CaF2 in Fm-3m, Y on Ca's site next to a vacancy of F, in its lowest form at each charge by DD-r²SCAN (remark: the supercell may bias an open shell's anisotropy; not checked against measurements) → lowest diagonal component of the elastic dipole tensor in its principal axes, for charge state -1 and a Fermi level at the valence band edge (positive if it swells the crystal) 5.1 eV, second-largest principal value of the elastic dipole tensor Pij at q = -1 with the Fermi level at the valence band edge (positive sign for expansion) 5.3 eV, maximum eigenvalue of the elastic dipole tensor Pij for q = -1 and EF = E_VBM (positive = expansive) 5.9 eV
Si, defect pair of substitutional gold and substitutional carbon (Au_Si–C_Si), in its lowest form at each charge by HSE06 (remark: the spin is unsure) → lowest diagonal component of the elastic dipole tensor in its principal axes, for charge state -1 and a Fermi level at the valence band edge (positive if it swells the crystal) -17.2 eV, second-largest principal value of the elastic dipole tensor Pij at q = -1 with the Fermi level at the valence band edge (positive sign for expansion) -17.2 eV, maximum eigenvalue of the elastic dipole tensor Pij for q = -1 and EF = E_VBM (positive = expansive) -5.5 eV
4H-SiC in P6₃mc, defect pair of an aluminum dopant on a silicon site and a silicon-on-carbon antisite (Al_Si–Si_C), in its lowest form at each charge by DD-r²SCAN (remark: not checked against measurements) → lowest diagonal component of the elastic dipole tensor in its principal axes, for charge state +1 and a Fermi level at the valence band edge (positive if it swells the crystal) -0.3 eV, second-largest principal value of the elastic dipole tensor Pij at q = +1 with the Fermi level at the valence band edge (positive sign for expansion) 33.1 eV, maximum eigenvalue of the elastic dipole tensor Pij for q = +1 and EF = E_VBM (positive = expansive) 33.1 eV
GaN, defect pair of an iron dopant on a gallium site and a lithium dopant on a gallium site (Fe_Ga–Li_Ga), in its lowest form at each charge by HSE06 (remark: the spin is unsure; not checked against measurements) → lowest principal value of the force dipole tensor at defect charge q = 0 (positive when it dilates the crystal) 1.1 eV, intermediate eigenvalue of the elastic dipole tensor in charge state 0 (positive for lattice expansion) 3.3 eV, elastic dipole tensor, max. principal value (q = 0, > 0 for expansion) 5.6 eV
HfZrO₄ in Pc, defect pair of a lanthanum dopant on a hafnium site and a lanthanum dopant on a zirconium site (La_Hf–La_Zr), an ordered alloy, in its lowest form at each charge by HSE06 (remark: not checked against measurements) → lowest principal value of the force dipole tensor at defect charge q = 0 (positive when it dilates the crystal) 30.8 eV, intermediate eigenvalue of the elastic dipole tensor in charge state 0 (positive for lattice expansion) 40.8 eV, elastic dipole tensor, max. principal value (q = 0, > 0 for expansion) 47.7 eV